Computed values

O-deficient site (V_O) with 2 H added, close to the a-HfO2/a-InGaZn4O7 interface, distance from interface 1 into the amorphous InGaZn4O7: 1.8 Å by TASK (remark: one site in one model; a metastable level in HSE06; the glass itself may hold the carrier; the same calculation in HSE06 missed its lab check) => ε(+1/0) − E_VBM, a-InGaZn4O7 1.97 eV
an O vacancy near the interface of amorphous Al2O3 on amorphous InGaZn4O7, 1.0 Å into the amorphous InGaZn4O7 from interface 1 by HISS (remark: one site in one model; a metastable level in HSE06; the same calculation in HSE06 missed its lab check) => ε(+1/0) − E_VBM, a-InGaZn4O7 2.27 eV